DFT results

At the GW (G₀W₀@r²SCAN) level, pseudobrookite-type Sc$_{2}$TiO$_{5}$ shows a theoretical electronic band gap of 5.41 eV.